{"compound": "tetragonal SrPtSb", "space_group": "I41md, #109", "method": "r2SCAN+rVV10", "N(EF) including spin-orbit coupling [per eV per atom]": 0.36}
{"compound": "rhombohedral Pt2AgZn", "space_group": "R-3m, #166", "method": "r2SCAN", "N(EF) including spin-orbit coupling [per eV per atom]": 0.46}
{"compound": "tetragonal MgZrPt4Zn2", "space_group": "P4/mmm, #123", "method": "r2SCAN", "N(EF) including spin-orbit coupling [per eV per atom]": 0.28, "cohesive energy Ec including the spin-orbit interaction [eV atom⁻¹]": 4.66}
{"compound": "hexagonal RhNb3Te6", "space_group": "P6322, #182", "method": "r2SCAN", "N(EF) including spin-orbit coupling [per eV per atom]": 0.69}
{"compound": "tetragonal La5Pt2In", "space_group": "I4/mcm, #140", "method": "r2SCAN", "N(EF) including spin-orbit coupling [per eV per atom]": 0.86}
{"compound": "Bi2Se", "space_group": "P-3m1", "method": "r2SCAN+rVV10", "N(EF) including spin-orbit coupling [per eV per atom]": 0.40}
{"compound": "tetragonal AuSn5P4", "space_group": "I4/mmm, #139", "method": "r2SCAN", "N(EF) including spin-orbit coupling [per eV per atom]": 0.40}
{"compound": "Ba2PtIrN2", "space_group": "Pmmm", "method": "r2SCAN", "N(EF) including spin-orbit coupling [per eV per atom]": 0.29}
{"compound": "trigonal TaW4Mo", "space_group": "P-3m1, #164", "method": "r2SCAN", "N(EF) including spin-orbit coupling [per eV per atom]": 0.36}
{"compound": "cubic Nb6VSn", "space_group": "Pm-3, #200", "method": "r2SCAN", "N(EF) including spin-orbit coupling [per eV per atom]": 0.69}
{"compound": "AcMgHgH", "space_group": "P4/nmm", "method": "r2SCAN", "N(EF) including spin-orbit coupling [per eV per atom]": 0.47}
{"compound": "ThAs2", "space_group": "Pnma", "method": "r2SCAN", "N(EF) including spin-orbit coupling [per eV per atom]": 0.06}
{"compound": "rhombohedral Ba2NiPt6P", "space_group": "R-3m, #166", "method": "r2SCAN", "N(EF) including spin-orbit coupling [per eV per atom]": 0.45}
{"compound": "orthorhombic La3CuSn2", "space_group": "Pnma, #62", "method": "r2SCAN", "N(EF) including spin-orbit coupling [per eV per atom]": 0.44}
{"compound": "Mg3RuPt12", "space_group": "P4/mmm", "method": "r2SCAN", "N(EF) including spin-orbit coupling [per eV per atom]": 0.84, "cohesive energy Ec including the spin-orbit interaction [eV atom⁻¹]": 5.01}
{"compound": "Ta4AuAlC2", "space_group": "P-6m2", "method": "r2SCAN", "N(EF) including spin-orbit coupling [per eV per atom]": 0.35}
{"compound": "monoclinic Y2ScIn3Te6", "space_group": "C2/m, #12", "method": "r2SCAN+rVV10", "N(EF) including spin-orbit coupling [per eV per atom]": 0.06}
{"compound": "monoclinic LiTa2H6", "space_group": "C2/m, #12", "method": "r2SCAN", "N(EF) including spin-orbit coupling [per eV per atom]": 0.26, "cohesive energy Ec including the spin-orbit interaction [eV atom⁻¹]": 3.64}
{"compound": "tetragonal BaSr2SnO", "space_group": "P4/mmm, #123", "method": "r2SCAN+rVV10", "N(EF) including spin-orbit coupling [per eV per atom]": 0.014}
{"compound": "monoclinic La2ThPuSe4", "space_group": "P2/m, #10", "method": "r2SCAN+rVV10", "N(EF) including spin-orbit coupling [per eV per atom]": 0.66}
{"compound": "cubic CuTeSe", "space_group": "P213, #198", "method": "r2SCAN", "N(EF) including spin-orbit coupling [per eV per atom]": 0.67}
{"compound": "rhombohedral LiY3Tl4", "space_group": "R-3m, #166", "method": "r2SCAN", "N(EF) including spin-orbit coupling [per eV per atom]": 0.38}
{"compound": "monoclinic La2Au7Al3", "space_group": "P2/m, #10", "method": "r2SCAN", "N(EF) including spin-orbit coupling [per eV per atom]": 0.44}
{"compound": "MgRh2Sb", "space_group": "Fm-3m", "method": "r2SCAN", "N(EF) including spin-orbit coupling [per eV per atom]": 0.55}
{"compound": "cubic ScNiIrSn", "space_group": "F-43m, #216", "method": "r2SCAN", "N(EF) including spin-orbit coupling [per eV per atom]": 0.41}
{"compound": "Y3RhPt2ZnIn2", "space_group": "Amm2", "method": "r2SCAN", "N(EF) including spin-orbit coupling [per eV per atom]": 0.68}
{"compound": "tetragonal NiAu2Zn4", "space_group": "I4/mmm, #139", "method": "r2SCAN", "N(EF) including spin-orbit coupling [per eV per atom]": 0.37}
{"compound": "orthorhombic Hf3Mn4Ge4", "space_group": "Immm, #71", "method": "r2SCAN", "N(EF) including spin-orbit coupling [per eV per atom]": 0.43}
{"compound": "tetragonal Mg2HfTiRh4", "space_group": "P4/mmm, #123", "method": "r2SCAN", "N(EF) including spin-orbit coupling [per eV per atom]": 0.18, "cohesive energy Ec including the spin-orbit interaction [eV atom⁻¹]": 5.25}
{"compound": "trigonal TlRuSbO6", "space_group": "P312, #149", "method": "r2SCAN", "N(EF) including spin-orbit coupling [per eV per atom]": 0.16}
{"compound": "tetragonal Sc4PdPt3", "space_group": "P4/mmm, #123", "method": "r2SCAN", "N(EF) including spin-orbit coupling [per eV per atom]": 0.55}
{"compound": "Hf2ZrCo3", "space_group": "P4/mmm", "method": "r2SCAN", "N(EF) including spin-orbit coupling [per eV per atom]": 0.44, "cohesive energy Ec including the spin-orbit interaction [eV atom⁻¹]": 5.64}